Simulation summary

- N (space group C2/c): r²SCAN+D3(BJ) electron effective mass 1.95 m_0
- BaBiSe2F (space group P4/nmm), +1% uniaxial strain along [110]: GLLB-SC electron effective mass 0.18 m_0
- Al<sub>2</sub>AgCuS<sub>3</sub>Te (space group Cm): PBEsol+D3(BJ) electron effective mass 0.19 m_0
- CoNaC<sub>4</sub>O<sub>4</sub> (space group I-4m2): BEEF-vdW electron effective mass 1.99 m_0
- Ga<sub>2</sub>In<sub>2</sub>GeO<sub>8</sub> (space group C2/m), (001) in-plane biaxial strain of -3%, no out-of-plane cell relaxation: PBEsol+D3 electron effective mass 0.26 m_0
- WSSe (space group Pm), uniaxial strain ε = +2.25% along [001]: r²SCAN+D3(BJ) electron effective mass 0.49 m_0
- CS2 (space group R-3c): r²SCAN+rVV10 electron effective mass 2.30 m_0
- BeSe (space group P6<sub>3</sub>/mmc), at p = 2 GPa: HSE06 electron effective mass 0.38 m_0